DFT results

Within LAK, Pb₂HfTiO₆ [Amm2] is found to have a mean atomic volume of 13.8 Å³ per atom.